Simulation summary

Calculations on a neutral Hg vacancy (next to 3 S and 1 Se) in Hg2Zn3S2Se3 in Cm (30-atom cell, from the pure elements) with DFT-PBEsol yield a formation energy of 1.92 eV.

Calculations on a neutral Ge vacancy (site 5 of 5) in ordered Sn0.25Ge0.625Si0.125 in P3m1 (referenced to the elemental phases, 32 atoms per supercell, biaxial ε∥ = -2.4% in (0001)) with DFT-PBE (remark: doubtful) yield a formation energy of 0.45 eV.

Calculations on a neutral In-on-Ga antisite (site 2 of 2) in InGa5As6 in P31m (36-atom cell, from the pure elements) with DFT-PBEsol yield a formation energy of 0.46 eV.

With DFT-PBEsol, we obtain for a neutral Mg self-interstitial in MgCd2S2Se in Cm (-2.4% biaxial strain in the (11-20) plane of the ordered structure, 24-atom supercell, referenced to the pure elements) a formation energy of 1.40 eV.

Calculations on a neutral Al-on-Sb antisite defect in ordered AlP0.5Sb0.5 in R3m (28-atom supercell, elemental reference states) with RPBE (remark: doubtful: it includes the strain energy of another functional's geometry) yield a formation energy of 1.93 eV.

With optB88-vdW, we obtain for a neutral In vacancy (12-fold site) in AuIn4 in I4/mmm (25-atom cell, In-rich growth conditions) (remark: doubtful: it includes the strain energy of another functional's geometry) a formation energy of 0.05 eV.

Calculations on a neutral Al vacancy in GaAlAsSb in R3m (28-atom cell, from the pure elements) with DFT-PBE (remark: doubtful: it includes the strain energy of another functional's geometry) yield a formation energy of 1.92 eV.

Calculations on a neutral Se-on-Zn antisite (next to 1 Se and 3 Te) in Zn2SeTe in P3m1 (36-atom cell, from the pure elements) with DFT (LDA) (remark: doubtful: it includes the strain energy of another functional's geometry) yield a formation energy of 2.26 eV.

With SevenNet-l3i5 (machine-learned potential), we obtain for neutral O at an interstitial site in HgIn in R-3m (32-atom cell, Hg-rich growth conditions) a formation energy of -1.76 eV.

With PBE+D3(BJ), we obtain for a neutral Sn vacancy (site 2 of 6) in AuCuSn2 in P3m1 (36-atom supercell, elemental reference states) (remark: doubtful: it includes the strain energy of another functional's geometry) a formation energy of 1.57 eV.

Calculations on a neutral vanadium-on-Ti antisite defect in TiVO4 in P-42_1m (24-atom supercell, elemental reference states) with DFT-PBEsol yield a formation energy of 1.93 eV.

Calculations on a neutral Ge vacancy (site 2 of 3) in Ge3Si in P-6m2 (32-atom cell, Ge-rich) with DFT-r2SCAN yield a formation energy of 2.55 eV.

With SevenNet-0+D3(BJ) (machine-learned potential), we obtain for a neutral P-on-Al antisite in InAlP2 in P-4m2 (32-atom cell, from the pure elements) a formation energy of 1.66 eV.

Calculations on neutral O at an interstitial site in ordered Na0.5K0.5Cl in R-3m (28-atom supercell, elemental reference states) with SevenNet-l3i5 (machine-learned potential) yield a formation energy of 1.12 eV.

Calculations on a neutral Cl vacancy (site 1 of 2) in ordered RuCl1.5Br1.5 in Amm2 (32-atom supercell, elemental reference states) with DFT-r2SCAN (remark: doubtful: it includes the strain energy of another functional's geometry) yield a formation energy of 2.51 eV.

Calculations on a neutral Si-on-Ge antisite defect (next to 1 Pb and 3 Si) in PbSiGe2 in P3m1 (32-atom supercell, elemental reference states) with DFT-PBE yield a formation energy of 0.23 eV.

With DFT-PBE, we obtain for a neutral Al-on-Ga antisite defect (site 1 of 2) in ordered Sc0.25Ga0.5Al0.25N in P3m1 (32-atom supercell, elemental reference states) a formation energy of -1.77 eV.

With DFT-PBE, we obtain for a neutral Al vacancy (site 3 of 5) in Al5P2As3 in R3m (70-atom cell, from the pure elements) a formation energy of 4.85 eV.

Calculations on a neutral Si vacancy (site 2 of 2) in ordered Hf0.5Zr0.5SiO4 in I-4m2 (36-atom supercell, elemental reference states) with PET-OMat-S (machine-learned potential) yield a formation energy of 14.57 eV.

Calculations on neutral F at an interstitial site in ZrHf2N4 in Pm (28-atom supercell, elemental reference states) with SevenNet-l3i5 (machine-learned potential) yield a formation energy of -3.17 eV.

Calculations on a neutral Nb vacancy (site 1 of 2) in TiNb2TaC4 in P2/m (32-atom supercell, elemental reference states) with DFT-PBEsol (remark: doubtful: it includes the strain energy of another functional's geometry) yield a formation energy of 5.60 eV.

With PET-OMat-S (machine-learned potential), we obtain for a neutral Ga-on-Al antisite defect (site 2 of 3) in ordered Ga0.5Al1.5O3 in R3 (40-atom supercell, elemental reference states) a formation energy of 3.12 eV.

Calculations on a neutral Ca vacancy (site 1 of 3) in rhombohedral C3S (27-atom supercell, elemental reference states) with SevenNet-0+D3(BJ) (machine-learned potential) yield a formation energy of 7.91 eV.

Calculations on a neutral Ti-on-Mg antisite defect in a sheet of magnesium titanium trioxide (30-atom supercell, elemental reference states) with SevenNet-l3i5 (machine-learned potential) yield a formation energy of -0.24 eV.

With DFT-PBEsol, we obtain for a neutral N vacancy (next to 2 Al, 1 In and 3 Sc) in Sc3In2AlN6 in Cm (36-atom supercell, elemental reference states) a formation energy of 2.96 eV.

Calculations on a neutral Mn vacancy (next to 4 Mn and 4 Si) in Heusler-type trimanganese silicide (32-atom cell, Si-rich growth conditions) with SevenNet-0 (machine-learned potential) yield a formation energy of 0.79 eV.

Calculations on neutral Cu at an interstitial site in ordered Ge0.5Si4.5C in Pm (24-atom supercell, elemental reference states) with DFT-PBEsol yield a formation energy of 1.48 eV.

With MACE-MPA-0 (machine-learned potential), we obtain for a neutral P interstitial in Ga3AlP2As2 in R3m (32-atom cell, from the pure elements) a formation energy of 2.72 eV.

With DFT-r2SCAN, we obtain for a neutral Sb vacancy in Al3AsSb2 in Cm (30-atom cell, from the pure elements) a formation energy of 3.86 eV.

With DFT-PBE, we obtain for a neutral Ga interstitial in In6GaAs7 in P1 (28-atom cell, from the pure elements) (remark: doubtful: it includes the strain energy of another functional's geometry) a formation energy of 2.15 eV.

With DFT-PBEsol, we obtain for a neutral Ti-on-Ba antisite defect in tetragonal barium metatitanate (40-atom supercell, elemental reference states) a formation energy of 2.58 eV.

Calculations on a neutral Si vacancy in fluorite-type CoSi2 in Fm-3m (24-atom cell, Co-rich) with DFT-PBEsol (remark: doubtful: it includes the strain energy of another functional's geometry) yield a formation energy of 2.07 eV.